At the r2SCAN+rVV10 level, Zr3Se2Br6 (P-3m1) (remark: the magnetic order is undecided) shows a maximum on-site magnetic moment of 0.18 μB, a magnetic polarization J of 0.04 T, a magnitude of the spin polarisation of the Fermi-level density of states of 19 % and a ferromagnetic stabilization energy relative to the lowest competing magnetic order of 0.0 meV per magnetic atom. According to a test of r2SCAN+rVV10's magnetic order (no splitting calculated), Cu3O4 (P21/c, monoclinic) has a HSE06-calculated average altermagnetic (AM) splitting of opposite-spin bands of 0.000 eV. At the DFT-r2SCAN level, ScCo5 (Cmmm, orthorhombic) shows a ρ_calc of 7.24 g cm⁻³, a decomposition energy (negative if stable) of 41 meV per atom, an atomization energy per atom of 4.71 eV/atom and a density of states at the Fermi energy of 0.78 per eV per atom. According to DFT-r2SCAN, SrCuFeS3 (Cmcm) has a magnetization M of 0.00 μB/atom. At the r2SCAN+U level, Fe4V3O13 (Cm, monoclinic) shows a volume per atom of 26.0 Å³/atom. At the DFT-PBE level, Zr4GeSb2 (I4/mcm, tetragonal) shows a calculated energy gap of 0.00 eV. According to DD-r2SCANH with spin-orbit coupling, zinc-blende AlAs has a DD-r²SCANH Eg(min. direct) − Eg(fundamental) of 1.00 eV. According to HSEsol, CsTlY2S4 (P2/m, monoclinic) has an E_form of -1.86 eV/atom.